First-principles data

AgSbS [Pnma] was studied in r2SCAN+rVV10, where its energy of the cheapest swap of two unlike atoms equals 1.78 eV.

PrMnCoGe2 [I-4m2] was studied in DFT-r2SCAN, where its energy of the cheapest swap of two unlike atoms equals 0.43 eV.

Zr3Ge [P42/n] was studied in DFT-r2SCAN, where its energy of the cheapest swap of two unlike atoms equals 3.03 eV.

Within DFT-r2SCAN, Fe5AlSi4 [P4/mmm] is found to have an energy of the cheapest swap of two unlike atoms of -0.54 eV.